First-principles data

wurtzite GaN [P63mc], As_N–F_i pair, charge 0, spin 1/2, about Cs symmetry, nucleus: As with 1 F at 2.15 Å and 4 Ga at 2.30 to 2.40 Å, part of the defect and with the most spin
functional: HSE06
remark: this charge is never the stable one; the isotropic part lacks core polarization; in a test radical the isotropic part was over 25% off the all-electron value
smallest-magnitude principal value of the ⁷⁵As hyperfine tensor: -118 MHz
principal HFCC A(⁷⁵As), intermediate in magnitude: -124 MHz
⁷⁵As hyperfine principal component A_zz (largest in magnitude): 395 MHz

zinc-blende GaAs [F-43m], B on Ga's site next to Ga on As's site, charge +1, spin 1/2, about Cs symmetry, nucleus: As with 4 Ga at 2.45 to 2.48 Å, 3.79 Å from the atom with the most spin, mean of 2 alike
functional: HSE06
remark: probably depends on the cell's size; the isotropic part lacks core polarization; in a test radical the isotropic part was over 25% off the all-electron value
smallest-magnitude principal value of the ⁷⁵As hyperfine tensor: 15.0 MHz
principal HFCC A(⁷⁵As), intermediate in magnitude: 17.2 MHz
⁷⁵As hyperfine principal component A_zz (largest in magnitude): 53.8 MHz